At the HSE06@PBE level, an isolated sheet of MoSeTe (P63mc) (3 layers) (remark: doubtful) shows a CBM depth below vacuum of 5.0 eV.